First-principles data

structurally distorted (100)-oriented cubic TaN with a bare surface, surface Ta atom (bonded to H and 5 N; 0.6 Å below the adsorbate-free surface's top heavy atom; one of 3 alike) beside intact adsorbed Si2H6, surface concentration Γ = 0.65 nm⁻²
functional: r2SCAN+rVV10
remark: the thin slab distorts; the surface is metastable, as it has a lower form; at best metastable, as a reacted form is lower
r(Ta-H): 1.99 Å
d_min(Ta–N): 2.15 Å
Ta-N bond length (max): 2.37 Å